First-principles data

| formula | symmetry | system | functional | cohesion energy [eV per atom] |
|---|---|---|---|---|
| B5P2AsSb2 | P1 | P1 order with 67% unlike pairs | AFQMC | 4.633 |
| Ca₂MgO₃ | Immm | - | AFQMC | 5.309 |
| PbSnSe2 | Amm2 | - | AFQMC | 3.495 |